First-principles data

Formula	Symmetry	Functional	Energy of mixing ΔE_mix (reference states: TlBr and TlCl, both in space group Fm-3m) [meV/atom]
cubic Tl4BrCl3	Pm-3m	DFT-PBEsol	6.310